DFT results

* Ca2Al2O5 [Ima2, no. 46], (110) surface plane: r2SCAN+rVV10 (remark: may be polar) surface energy 2.50 J/m²
* HfZrO [P21/c, no. 14], (10-1) surface plane: r²SCAN surface energy 2.04 J/m²
* BaZnGa [P-6m2, no. 187], (11-22) surface plane: r²SCAN surface energy 0.66 J/m²
* K5Na3Ta5Nb3O24 [P1], (001) surface: r²SCAN (remark: may be polar) surface energy 1.08 J/m²
* Pd5In3 [Pbam], (100) surface: r²SCAN surface energy 1.21 J/m²
* monazite-type LaAsO4 [P21/c, no. 14], (001) surface plane: r²SCAN surface energy 0.65 J/m²
* Nb4W2Mo3 [P-3m1], (0001) surface: r²SCAN surface energy 3.01 J/m²
* KSr6 [R-3, no. 148], (10-10) surface plane: r²SCAN surface energy 0.29 J/m²
* Nb4NiGe [I422, no. 97], (332) surface plane, no spin: r²SCAN surface energy 2.43 J/m²
* P [P-1, no. 2], (10-1) surface plane: r2SCAN+rVV10 surface energy 0.14 J/m²
* ordered Hg0.8Zn0.2Te [R3m, no. 160], (11-26) surface plane: r2SCAN+rVV10 surface energy 0.35 J/m²
* Sr2PtAs2 [Immm, no. 71], (121) surface plane: r²SCAN surface energy 0.68 J/m²
* Y4PtZn [F-43m, no. 216], (221) surface plane: r²SCAN surface energy 1.19 J/m²
* Li3FeF6 [R-3, no. 148], (14-50) surface plane: r²SCAN surface energy 0.45 J/m²
* Mn3Ta2O8 [I41/a, no. 88], (100) surface plane: r2SCAN+U surface energy 0.93 J/m²
* NaLaTa2O7 [I-4m2, no. 119], (001) surface plane: r²SCAN surface energy 0.57 J/m²